Computed values

We ran r2SCAN on Mg2Cd2Sn2Se5S in Cm and found that its formation energy from the elements is -0.8 eV per atom.